DFT results

| crystal | theory | shortest interfacial contact distance [Å] | interface dipole [eV] |
|---|---|---|---|
| BaHfN₂(001) covered by VB(010) | r2SCAN+rVV10 | 1.97 | 3.94 |
| Pmmn Ag3Sn(100) on Fm-3m Mg2Ge(111) | r2SCAN+rVV10 | 2.69 | 1.57 |